| compound | space group | system | functional | average outward relaxation of the first-neighbor shell around the defect [Å] | displacement d_max of the most displaced host atom [Å] |
|---|---|---|---|---|---|
| D019 yttrium trialuminide | P6_3/mmc, #194 | neutral V_Al center, 24-atom cell | DFT (PBEsol) | -0.008 | 0.055 |
| tetragonal TiTaRu2 | P4/mmm, #123 | neutral Ti_Ta center, 32-atom cell | DFT (PBEsol) | -0.015 | 0.044 |